Task: estimate the PBE+D3(BJ) result for yttrium incorporated on the hafnium sublattice (Y(Hf)) in HfTaS₃Se [P3m1] (substituted fraction x = 1/4).
Answer: cell parameter a 3.536 Å, unit cell dimension c 11.52 Å, average of the 6 shortest interatomic distances from the doping site 2.628 Å and lattice volume change on a per-atom basis 0.748 %

Task: estimate the LDA result for the Ag(001) surface (thickness t = 10.1 Å).
Answer: DOS within ~0.2 eV of E_F 0.259 states/eV per atom

Q: What does PBEsol give for the RuCoNiGe₆(110) surface [Imm2] (thickness t = 6.6 Å) (remark: doubtful)?
A: The DOS within ~0.2 eV of E_F is 0.432 states/eV per atom.

Task: estimate the r2SCAN+SOC result for Zr₂CN [P4/mmm] (remark: doubtful: it includes the strain energy of another functional's geometry).
Answer: heat of formation -1.6 eV per atom

Task: estimate the RPBE result for the neutral barium self-interstitial (Baᵢ) in BaTiO₃ [Pm] (30-atom host supercell, chemical potentials taken from the elemental phases) (remark: doubtful: it includes the strain energy of another functional's geometry).
Answer: E_f 8.5 eV

Q: What does PET-MAD-S 1.6 (machine-learned potential) give for the CuInSSe(112̄0) surface [P3m1] (thickness t = 8.0 Å)?
A: The γ_surf is 0.3 J/m2.

Q: What does PBE give for a neutral silicon-site vacancy (V(Si)) (6-fold site) in Ge₂SiN₄ [R3m] (supercell of 28 atoms)?
A: The mean radial displacement of the defect's first coordination shell (positive outward) is 0.139 Å and the displacement d_max of the most displaced host atom is 0.153 Å.

Task: estimate the PBEsol+D3(BJ) result for ordered CdTe₀.₇₅S₀.₂₅ [P4̄3m].
Answer: heat of formation -0.3 eV per atom

Task: estimate the PBE0@PBE result for a sheet of AlCl3 [C2/m] (1 layer).
Answer: theoretical bandgap 7.9 eV

Task: estimate the r2SCAN result for a nanosheet of orthorhombic As (2-layer-thick film).
Answer: ionization potential 4.3 eV

Task: estimate the r2SCAN result for the (10-10) surface of Ti [P6/mmm] (16.7 Å film).
Answer: DOS within ~0.2 eV of E_F 1.120 states/eV per atom

Task: estimate the MACE-MPA-0+D3(BJ) (machine-learned potential) result for AlBNAs [P-6m2] (remark: doubtful: it relaxed to a cell whose proportions differ from the given one's by over 8%).
Answer: atomic volume 14 Å³/atom